DFT results

Q: What does GGA-PBEsol give for the (010) surface of GeSiO4 in Cmmm (9.2 Å film)?
A: The calculated E$_g$ is 2.03 eV.